| Formula | System | Theory | Remark | Reaction energy for chemisorption from the gas, with reaction at the surface (negative = exothermic) [eV] |
|---|---|---|---|---|
| CH2 adsorbed on Si(100)-(2×1) with one OH and one H per dimer, all OH on the same side of the row | coverage 0.85 per nm², reacted: its C on 2 Si, inserted into a surface bond, and in the surface 1 Si-Si bond opened | RPBE-D3//r2SCAN+rVV10 | not checked against measurements; other products may be lower | -4.75 |
| trimethylgallium (TMGa) on clean Rh(111) | coverage 1.01 per nm², reacted: split into GaCH3 (on Rh) and 2 × CH3 (on Rh), 2 Ga-C bonds opened | vdW-DF2 | the same calculation in r2SCAN+rVV10 missed its lab check | -1.93 |
| HF on hydroxylated anatase TiO2(001) with 4.7 terminal OH per nm² | coverage 0.78 per nm², reacted: split into F (on Ti) and H (on O), 1 F-H bond opened | HSE06-D3//r2SCAN+rVV10 | not checked against measurements; the real surface's reconstruction is left out; other products may be lower | -0.84 |
| adsorbed CF2 on fluorinated monoclinic-phase HfO2(001) with a bridging F density of 7.6 nm⁻² | coverage 0.95 per nm², reacted: split into CF (on Hf and O) and F (on Hf), 1 C-F bond opened | ωB97M-V//r2SCAN+rVV10 | not checked against measurements; one of several forms of this termination; the surface is metastable, as it has a lower form; other products may be lower | -2.80 |
| AlMe2Cl adsorbed on hydroxylated wurtzite ZnO(0001), with 5.6 bridging OH per nm² | coverage 0.92 per nm², reacted: split into AlC2H6 (on O) and Cl (on Zn), 1 Al-Cl bond opened | rev-vdW-DF2//r2SCAN+rVV10 | not checked against measurements; the slab has an unscreened polarization field; counts from the monomer, though the vapour can be largely dimers; other products may be lower | -3.54 |
| HBr adsorbate on the clean (0001) surface of titanium | coverage 0.84 per nm², reacted: split into Br (on Ti) and H (on Ti), 1 Br-H bond opened | r2SCAN+rVV10 | this method missed its lab check; the slab's magnetism is unchecked; the slab's magnetism is probably much exaggerated; other products may be lower | -4.22 |
| Cl2/Ge(100)-p(2×2), clean surface with buckled dimers | coverage 0.78 per nm², reacted: split into 2 × Cl (on Ge), 1 Cl-Cl bond opened | ωB97M-V//r2SCAN+rVV10 | the same calculation in r2SCAN+rVV10 missed its lab check | -4.60 |
| InCl3 adsorbate on the clean (110) surface of tungsten | coverage 0.88 per nm², reacted: split into In (on W) and 3 × Cl (on W), 3 In-Cl bonds opened | vdW-DF2 | the same calculation in r2SCAN+rVV10 missed its lab check; counts from the monomer, though the vapour can be largely dimers | -4.43 |
| SiBr4 adsorbate on the clean (0001) surface of cobalt | coverage 1.19 per nm², reacted: split into SiBr (on Co) and 3 × Br (on Co), 3 Br-Si bonds opened | rev-vdW-DF2 | the same calculation in r2SCAN+rVV10 missed its lab check; other products may be lower | -4.28 |
| hexafluorobutadiene adsorbed on amorphous SiO2 with 4.1 Si-CH3 per nm² | coverage 0.69 per nm², reacted: split into C5H3F5 (with CH3 from the surface, unbound) and F (on Si), 1 C-F bond opened and 1 C-C bond formed | HSE06-D3//r2SCAN+rVV10 | not checked against measurements; one small patch, and a learned potential made the glass; other products may be lower | -3.18 |
| adsorbed ZnCl2 on a bare β-Ga2O3 (010) surface | coverage 0.73 per nm², reacted: split into ZnCl (on Ga and O) and Cl (on Ga), 1 Zn-Cl bond opened | RPBE-D3//r2SCAN+rVV10 | not checked against measurements; the surface is metastable, as it has a lower form; other products may be lower | -2.69 |
| WCl6 adsorbed at the bare (0001) face of α-Al2O3 | coverage 0.73 per nm², reacted: split into WOCl5 (with O from the surface, on Al) and Cl (on Al), 1 W-Cl bond opened | RPBE-D3//r2SCAN+rVV10 | not checked against measurements; other products may be lower | -3.47 |
| ZnEt2 adsorbed on fluorinated bixbyite In2O3(111), with 10.1 F per nm² | coverage 0.56 per nm², reacted: split into ZnC2H5 (on F) and C2H5 (on O), 1 Zn-C bond opened | RPBE-D3//r2SCAN+rVV10 | not checked against measurements; electrons probably enter the slab's conduction band, so it's sensitive to the cell and method; one of several forms of this termination; other products may be lower | -1.94 |
| SiH2 adsorbed on Ir(111), with a quarter layer of O in fcc hollows (2×2) | coverage 0.98 per nm², reacted: split into SiH (on Ir and O) and H (on Ir), 1 Si-H bond opened | rev-vdW-DF2 | not checked against measurements; other products may be lower | -5.31 |
| AlCl3 on clean monoclinic ZrO2(001) | coverage 0.93 per nm², reacted: split into AlCl2 (on O and Zr) and Cl (on Zr), 1 Al-Cl bond opened | rev-vdW-DF2//r2SCAN+rVV10 | not checked against measurements; counts from the monomer, though the vapour can be largely dimers; the surface is metastable, as it has a lower form; other products may be lower | -4.37 |
| HBr adsorbate on the clean (111) surface of copper | coverage 1.14 per nm², reacted: split into Br (on Cu) and H (on Cu), 1 Br-H bond opened | r2SCAN+rVV10 | this method missed its lab check; other products may be lower | -1.99 |